Simulation summary

When the point defect Ru_i in GaAl3P4 [P-43m, No. 215] (an ordered alloy) is calculated with DFT (r2SCAN) (remark: the spin is unsure; a lower state may be missing), the unpaired-electron count n_unp at a net charge of +2 is 0.0, the unpaired-electron count n_unp at a net charge of +1 is 1, the unpaired-electron count n_unp at a net charge of 0 is 2, the unpaired-electron count n_unp at a net charge of -2 is 0.0, the Ru local moment for q = +1 (PAW sphere) is 0.71 μB and the Ru local moment for q = 0 (PAW sphere) is 1.39 μB.
When the point defect Ru_Bi in Aurivillius-phase strontium bismuth tantalate [Cmc21, No. 36] is calculated with DFT (r2SCAN) (remark: the spin is unsure), the unpaired-electron count n_unp at a net charge of +5 is 0.0, the unpaired-electron count n_unp at a net charge of +4 is 1, the unpaired-electron count n_unp at a net charge of +2 is 3, the unpaired-electron count n_unp at a net charge of +1 is 2, the unpaired-electron count n_unp at a net charge of 0 is 1 and the unpaired-electron count n_unp at a net charge of -1 is 0.0.
When interstitial K in wurtzite BeO [P63mc] is calculated with DFT (r2SCAN) (remark: a lower state may be missing), the unpaired-electron count n_unp at a net charge of +1 is 0.0, the unpaired-electron count n_unp at a net charge of 0 is 1 and the K local moment for q = 0 (PAW sphere) is 0.00 μB.
When the point defect Mn_i in B1 lead selenide is calculated with r2SCAN+rVV10 (remark: a lower state may be missing), the unpaired-electron count n_unp at a net charge of +2 is 5 and the Mn local moment for q = +2 (PAW sphere) is 4.20 μB.
We ran DFT (r2SCAN) on the point defect Au_Al in InAl3As4 [P-43m, No. 215] (an ordered alloy) (remark: the spin is unsure; a lower state may be missing) and found that its unpaired-electron count n_unp at a net charge of +1 is 1 and its Au local moment for q = +1 (PAW sphere) is 0.12 μB.
We ran DFT (r2SCAN) on the point defect Cr_Zr in HZO (HfZrO4) [Cmmm, No. 65] and found that its unpaired-electron count n_unp at a net charge of +2 is 0.0, its unpaired-electron count n_unp at a net charge of +1 is 1, its unpaired-electron count n_unp at a net charge of 0 is 2, its unpaired-electron count n_unp at a net charge of -1 is 3, its unpaired-electron count n_unp at a net charge of -2 is 4 and its Cr local moment for q = +1 (PAW sphere) is 1.18 μB.
We ran DFT (r2SCAN) on the point defect Ru_Sc in cubic scandium oxide (on the 8a site with 6 O neighbours at a mean 2.12 Å) (remark: the spin is unsure) and found that its unpaired-electron count n_unp at a net charge of +4 is 1, its unpaired-electron count n_unp at a net charge of +3 is 2, its unpaired-electron count n_unp at a net charge of +2 is 3, its unpaired-electron count n_unp at a net charge of +1 is 2, its unpaired-electron count n_unp at a net charge of 0 is 1 and its unpaired-electron count n_unp at a net charge of -1 is 0.0.
We ran DFT (r2SCAN) on the point defect Sc_Zn in zinc-blende ZnS [F-43m, No. 216] and found that its unpaired-electron count n_unp at a net charge of +1 is 0.0 and its unpaired-electron count n_unp at a net charge of 0 is 1.
We ran DFT (r2SCAN) on interstitial N in rutile GeO2 [P42/mnm] (remark: the spin is unsure; a lower state may be missing) and found that its unpaired-electron count n_unp at a net charge of +3 is 0.0.
We ran DFT (r2SCAN) on the point defect Re_Al in magnesium aluminate spinel (remark: the spin is unsure) and found that its unpaired-electron count n_unp at a net charge of +4 is 0.0, its unpaired-electron count n_unp at a net charge of +3 is 1, its unpaired-electron count n_unp at a net charge of +2 is 2, its unpaired-electron count n_unp at a net charge of +1 is 3, its unpaired-electron count n_unp at a net charge of 0 is 2 and its unpaired-electron count n_unp at a net charge of -1 is 1.
When vanadium (V, which isn't a vacancy) on B's site in zinc-blende BP [F-43m] is calculated with DFT (r2SCAN), the unpaired-electron count n_unp at a net charge of +1 is 1, the unpaired-electron count n_unp at a net charge of 0 is 2, the V local moment for q = +1 (PAW sphere) is 0.99 μB and the V local moment for q = 0 (PAW sphere) is 1.67 μB.
We ran DFT (r2SCAN) on the point defect Sr_Si in zircon-type ZrSiO4 (remark: the spin is unsure) and found that its unpaired-electron count n_unp at a net charge of 0 is 0.0, its unpaired-electron count n_unp at a net charge of -1 is 1 and its unpaired-electron count n_unp at a net charge of -2 is 0.0.
When the point defect Rh_Y in rhombohedral yttrium oxyfluoride is calculated with DFT (r2SCAN) (remark: the spin is unsure), the unpaired-electron count n_unp at a net charge of -3 is 1, the unpaired-electron count n_unp at a net charge of -4 is 0.0, the Rh local moment for q = +3 (PAW sphere) is 0.48 μB, the Rh local moment for q = +1 (PAW sphere) is 0.64 μB, the Rh local moment for q = 0 (PAW sphere) is 1.49 μB and the Rh local moment for q = -1 (PAW sphere) is 0.83 μB.
When the point defect Co_i in InAlP2 [P-4m2, No. 115] is calculated with DFT (r2SCAN) (remark: a lower state may be missing), the unpaired-electron count n_unp at a net charge of +2 is 3, the unpaired-electron count n_unp at a net charge of +1 is 2, the unpaired-electron count n_unp at a net charge of 0 is 1, the unpaired-electron count n_unp at a net charge of -1 is 0.0, the Co local moment for q = +2 (PAW sphere) is 2.10 μB and the Co local moment for q = +1 (PAW sphere) is 1.74 μB.
When the point defect Au_Ge in cristobalite-like germanium diselenide [I-42d, No. 122] is calculated with r2SCAN+rVV10 (remark: the spin is unsure), the unpaired-electron count n_unp at a net charge of +2 is 1, the unpaired-electron count n_unp at a net charge of +1 is 0.0, the unpaired-electron count n_unp at a net charge of 0 is 1, the unpaired-electron count n_unp at a net charge of -1 is 0.0, the unpaired-electron count n_unp at a net charge of -2 is 1 and the unpaired-electron count n_unp at a net charge of -3 is 0.0.
We ran r2SCAN+rVV10 on a vanadium atom occupying an In lattice site in In3AlAs4 [P-43m, No. 215] (an ordered alloy) and found that its unpaired-electron count n_unp at a net charge of +1 is 1, its unpaired-electron count n_unp at a net charge of 0 is 2, its V local moment for q = +1 (PAW sphere) is 1.40 μB and its V local moment for q = 0 (PAW sphere) is 1.95 μB.
We ran DFT (r2SCAN) on the point defect C_Ga in Ga7AlAs8 [F-43m, No. 216] (an ordered alloy, on the 4a site with 4 As neighbours at a mean 2.46 Å) and found that its unpaired-electron count n_unp at a net charge of +1 is 0.0, its unpaired-electron count n_unp at a net charge of 0 is 1, its unpaired-electron count n_unp at a net charge of -1 is 0.0 and its C local moment for q = 0 (PAW sphere) is 0.12 μB.
We ran DFT (r2SCAN) on the point defect Mo_i in MgZnO2 [Pmc21, No. 26] (an ordered alloy) (remark: the spin is unsure; a lower state may be missing) and found that its unpaired-electron count n_unp at a net charge of +5 is 1, its unpaired-electron count n_unp at a net charge of +3 is 1 and its unpaired-electron count n_unp at a net charge of +2 is 2.
When the point defect Ga_Mg in Mg3CdTe4 [P-43m, No. 215] (an ordered alloy) is calculated with r2SCAN+rVV10, the unpaired-electron count n_unp at a net charge of +1 is 0.0, the unpaired-electron count n_unp at a net charge of 0 is 1 and the unpaired-electron count n_unp at a net charge of -1 is 0.0.
When the point defect Al_Ge in Ge4SeS3 [P-1, No. 2] (an ordered alloy, on the 2i site with 3 S neighbours at a mean 2.44 Å) is calculated with r2SCAN+rVV10, the unpaired-electron count n_unp at a net charge of +1 is 0.0, the unpaired-electron count n_unp at a net charge of 0 is 1, the unpaired-electron count n_unp at a net charge of -1 is 0.0 and the Al local moment for q = 0 (PAW sphere) is 0.15 μB.
When the point defect F_i in ferroelectric lithium niobate is calculated with DFT (r2SCAN) (remark: the spin is unsure; a lower state may be missing; the guest may have taken a host atom's site), the unpaired-electron count n_unp at a net charge of +3 is 0.0, the unpaired-electron count n_unp at a net charge of +2 is 1 and the unpaired-electron count n_unp at a net charge of +1 is 0.0.
When interstitial Li in Al7BN8 [Cm] (an ordered alloy) is calculated with DFT (r2SCAN) (remark: a lower state may be missing), the unpaired-electron count n_unp at a net charge of +1 is 0.0, the unpaired-electron count n_unp at a net charge of 0 is 1 and the Li local moment for q = 0 (PAW sphere) is 0.02 μB.
When the point defect Ga_Ta in LiNbO3-type lithium tantalate is calculated with DFT (r2SCAN), the unpaired-electron count n_unp at a net charge of +2 is 0.0.